Calculated properties

orthorhombic PbAgLi2F8 [Cmmm] by r2SCAN => distance to the next valence band of its spin 0.15 eV
Y2Nb4Al3N3 [C2/c] by r2SCAN => states at the Fermi level per eV per atom of its element (Y 4d) 0.57, states at the Fermi level per eV per atom of its element (Nb 4d) 0.80, states at the Fermi level per eV per atom of its element (Al 3p) 0.18, states at the Fermi level per eV per atom of its element (N 2p) 0.098
triclinic C6H16F2N4O2 [P1] by r2SCAN => r2SCAN gap without the coupling 5.58 eV
Tl2BeBr4 [P21/m] by r2SCAN+rVV10 => bulk modulus 18 GPa
orthorhombic In5Rh2Ca [Immm] by r2SCAN => field gradient Vzz (Ca) 2.35 ×10²¹ V/m², field gradient's asymmetry (Ca) 0.17, quadrupole coupling size (Ca) 2.32 MHz, highest NQR line (Ca) 0.496 MHz, field gradient Vzz (Rh) -3.84 ×10²¹ V/m², field gradient's asymmetry (Rh) 0.90
tetragonal Al12MgSc3 [P4/mmm] by r2SCAN => interband ε2 (0.5 eV) 46, interband ε2 (0.75 eV) 34, interband ε2 (1 eV) 29, interband ε2 (1.25 eV) 31, interband ε2 (1.5 eV) 31, interband ε2 (2 eV) 44
orthorhombic Bi2Na8Se [Immm] by r2SCAN+rVV10 => distance to the next valence band 0.19 eV
triclinic C11H12Cl3N2O2PS [P-1] by r2SCAN+rVV10 => nearest neighbours (H–N) 1.03 Å, nearest neighbours (C–H) 1.08 Å, nearest neighbours (C–N) 1.31 Å, nearest neighbours (C–C) 1.35 Å, nearest neighbours (H–P) 1.42 Å, nearest neighbours (P–O) 1.50 Å
K2PaWO6 [Fm-3m] by r2SCAN => permittivity at 633 nm (ε1) 1.8, permittivity at 633 nm (ε2) 1.3
monoclinic Au7Ca3Si2 [P2/m] by r2SCAN => absorption of a small sphere in water (400 to 700 nm) 23 μm²/μm³, absorption of a small sphere in water (700 to 1350 nm) 6.3 μm²/μm³
C4H9ClO2S [P21/c] by r2SCAN+rVV10 => elastic constant (C46) -2.0 GPa
tetragonal Ga5ZnMg [P4/mmm] by r2SCAN => mean Bader charge (Mg) 1.57 e, mean Bader charge (Zn) -0.02 e, mean Bader charge (Ga) -0.31 e
orthorhombic Fe [Cmcm] by r2SCAN => absorption of a small sphere in water (400 to 700 nm) 15 μm²/μm³, absorption of a small sphere in water (700 to 1350 nm) 6.5 μm²/μm³
BiAuS2 [R-3m] by r2SCAN+rVV10 => hole mass (in the ab plane) 1.2 m_e, hole mass (along c) 0.40 m_e
hexagonal HfBaSe3 [P63/mmc] by r2SCAN+rVV10 => nearest neighbours (Hf–Se) 2.65 Å, nearest neighbours (Ba–Se) 3.58 Å
monoclinic BiPbRbO3 [P21/m] by r2SCAN shifted to the HSE06 gap => calculated onset above band gap 0.70 eV, onset of direct absorption at 10 per μm 3.94 eV, direct absorption at 589 nm 0.00 per μm, efficiency of an ideal solar cell 0.5 μm thick by direct absorption 2.5 %